Simulation summary

With r2SCAN meta-GGA, we obtain for Co$_2$ReSi in Fm-3m, no. 225 (remark: doubtful) a lowest optical phonon at the zone centre (negative if imaginary) of 210.2 cm⁻¹.

With EAM (force field), we obtain for Cu$_4$AgPt$_3$ in Pmm2, no. 25 (-3% [010] uniaxial strain, lateral dimensions fixed) an energy relative to the unstrained cell of 7.256 meV/atom and a uniaxial stress, positive in tension of -5.908 GPa.

Calculations on ordered PbHgS$_{0.5}$Se$_{1.5}$ in P3m1, no. 156 with HSE12 yield a calculated smallest direct gap of 1.333 eV.

With r2SCAN+D3(BJ)-ATM, we obtain for Ga$_2$MgAg$_2$Y$_2$ in P-1, no. 2 (C2/m-ordered) a density of states within about 0.4 eV of the Fermi level of 0.523 states/eV per atom.

Calculations on W$_5$Mo$_2$ in R-3m, no. 166 with HSE06 hybrid DFT yield a volume of 15.7 Å³ per atom.

Calculations on NiUSr$_2$O$_6$ in Fm-3m, no. 225 with r2SCAN meta-GGA (remark: doubtful) yield a Poisson's ratio (Hill average) of 0.321, a longitudinal speed of sound in a polycrystal of 5.481 km/s, a transverse speed of sound in a polycrystal of 2.812 km/s and an elastic Debye temperature of 392.5 K.

With DFT (PBEsol), we obtain for ordered HfS$_{0.5}$Se$_{0.5}$Te in Pmm2, no. 25 a density of 7.295 g/cm³, a mean distance to the nearest neighbour of 2.611 Å, a lattice constant a of 3.650 Å, a lattice constant b of 12.20 Å, a lattice constant c of 7.390 Å and a mean distance from the Hf site to its first shell of neighbours of 2.632 Å.

With HSE06 hybrid DFT, we obtain for Sn$_2$Si$_4$C$_3$Ge$_3$ in Pmm2, no. 25 (ε$_{biax}$ = +2% in the (010) plane) a calculated band gap of 0.47 eV.

Calculations on Mg3PdAu5Zn3 in Imm2 with CHGNet 0.3.0 (machine-learned potential) yield a volume of 16.8 Å³ per atom.

Calculations on CrSBr in Pmmn, no. 59 with r2SCAN+rVV10 yield a volume of 22.1 Å³ per atom.

Calculations on PtCo$_3$Fe$_3$Mn in P4mm, no. 99 (-3% (001) biaxial strain, out-of-plane dimension fixed) with DFT-LDA (remark: not the ground state; doubtful) yield a net moment of 0.44 μB per atom.

With r2SCAN meta-GGA, we obtain for Al$_2$Zn$_2$FeMn$_3$ in Fmmm, no. 69 a bulk modulus of 118 GPa.

With DFT (PBEsol), we obtain for YScSn6 in P4/mmm a calculated band gap of 0.00 eV.

With r2SCAN+D3(BJ), we obtain for Pt$_2$TiS$_5$Se in P3m1, no. 156 (ε$_{biax}$ = +2% in the (0001) plane) a lattice constant a of 3.597 Å, a lattice constant c of 15.76 Å, a density of 6.371 g/cm³, a mean distance to the nearest neighbour of 2.427 Å, a shortest distance from Ti to its first shell of neighbours of 2.439 Å and a longest distance from Ti to its first shell of neighbours of 2.584 Å.

Calculations on CrSI in Pmmn, no. 59 with v2-sregTM yield a largest spin moment on one atom of 2.927 μB.

Calculations on Sn$_5$C$_4$O in Immm, no. 71 (ε$_{biax}$ = +1.5% in the (001) plane) with DFT (PBEsol) yield a density of states within about 0.2 eV of the Fermi level of 0.156 states/eV per atom, an energy relative to the unstrained cell of 6.114 meV/atom and a mean in-plane stress, positive in tension of 4.596 GPa.

With r2SCANh, we obtain for ordered FrBr$_{0.2}$Cl$_{0.2}$I$_{0.6}$ in P1, no. 1 (ordered, space group P1, 40% unlike pairs) a calculated band gap of 4.59 eV.

Calculations on Al4TaC5 in I4/m with r2SCAN meta-GGA yield a density of states within about 0.2 eV of the Fermi level of 0.468 states/eV per atom.

Calculations on Mn4Co8SnPb3 in Pm-3m (+1.6% uniaxial strain along [001]) with MACE-MPA-0 (machine-learned potential) yield a volume of 14.3 Å³ per atom.

With SevenNet-0 (machine-learned potential), we obtain for NbCu7 in Fm-3m (+1.6% biaxial strain in the (001) plane, other dimensions held) an energy relative to the unstrained cell of 4.083 meV/atom and a mean in-plane stress, positive in tension of 3.034 GPa.

With EAM (force field), we obtain for Cu$_5$Ag$_2$ in R-3m, no. 166 a shear modulus (Hill average) of 48.18 GPa, a Young's modulus (Hill average) of 130.0 GPa, an energy relative to the I4/mmm structure of 35.39 meV/atom, a Poisson's ratio (Hill average) of 0.349, a longitudinal speed of sound in a polycrystal of 4.720 km/s and a transverse speed of sound in a polycrystal of 2.270 km/s.

Calculations on AlCuAg$_2$Sc$_4$ in R-3m, no. 166 with optB86b-vdW (remark: doubtful: it includes the strain energy of another functional's geometry) yield an energy of formation of -0.33 eV per atom.

Calculations on C4H8N3O4As in P1 (at 1 GPa) with HSE06+BSE yield a binding energy of the lowest direct exciton of 1.456 eV, an energy of the lowest bright exciton of 3.229 eV and a refractive index at 589 nm with excitons of 1.888.

With MACE-MPA-0+D3(BJ) (machine-learned potential), we obtain for weberite-type NbLa$_3$O$_7$ in Pnma, no. 62 an energy of formation of -3.51 eV per atom.